Crystal & Space group & Functional & Remark & ΔE$_f$ [eV/atom] \\
\hline
In$_3$O & No. 167 & DFT-PBEsol & - & -0.4 \\
TiMo3S4Se4 & P3m1 & MACE-MPA-0 (machine-learned potential) & doubtful: it includes the strain energy of another functional's geometry & -0.8 \\